First-principles data

| Formula | System | Theory | Remark | Result |
|---|---|---|---|---|
| amorphous In-Ga-O with In:Ga = 2:1 | In atom (bonded to 6 O; 3.44 Å from the defect) at interstitial H (charge +1; as a hydroxyl; nearest metals In at 2.4 Å, In at 2.4 Å, In at 3.0 Å, Ga at 3.1 Å and Ga at 3.1 Å) | HSE06 on r2SCAN geometries | such values missed their lab check, which had only other elements; a learned potential made the glass | C_Q(¹¹⁵In) 154 MHz |
| amorphous In-Zn-O with In:Zn = 2:1 | In atom (bonded to 6 O; 2.68 Å from the defect) at interstitial H (charge +1; as a hydroxyl; nearest metals In at 2.6 Å, In at 2.7 Å, In at 3.0 Å, In at 3.1 Å and In at 3.1 Å) | r2SCAN meta-GGA | such values missed their lab check, which had only other elements; a learned potential made the glass; includes a lasting rearrangement of the glass; the sign means little, as η is near 1 | C_Q(¹¹⁵In) 253 MHz; EFG asymmetry parameter η 0.91 |